{"formula": "ordered Mg0.125Zn0.875Se", "sg": "F-43m", "case": "Sn dopant on a Se site, ordered-alloy host, Wyckoff position 16e, coordinated by 4 Zn atoms (mean bond length 2.47 Å)", "xc": "r2SCAN", "remark": "this charge state isn't settled", "distance from the Sn atom to its nearest neighbour, Zn (charge +2) [Å]": 2.73, "displacement of the Sn atom from the lattice site (charge +2) [Å]": 0.55, "distance from the Sn atom to its nearest neighbour, Zn (charge +1) [Å]": 2.75, "displacement of the Sn atom from the lattice site (charge +1) [Å]": 0.01}